Computed values

formula & space group & case & theory & remark & result \\
\hline
ordered Ge0.25Si0.75 & P-4m2, No. 115 & Mn in an interstitial position, alloy with an ordered atomic arrangement & r2SCAN & may be far off, from a poor partition & Bader charge of the Mn atom (defect charge +2) 0.84 e; Bader charge of the Mn atom (defect charge +1) 0.66 e; Bader charge of the Mn atom (defect charge 0) 0.51 e \\
corundum-type gallium sesquioxide & - & Mn dopant on a Ga site & r2SCAN & - & Bader charge of the Mn atom (defect charge +3) 2.08 e; Bader charge of the Mn atom (defect charge +2) 2.05 e; Bader charge of the Mn atom (defect charge +1) 2.01 e; Bader charge of the Mn atom (defect charge 0) 1.83 e; Bader charge of the Mn atom (defect charge -1) 1.50 e \\